DFT results

1. Ta8W (space group I4/mmm): r²SCAN calculated band gap E_g 0.0 eV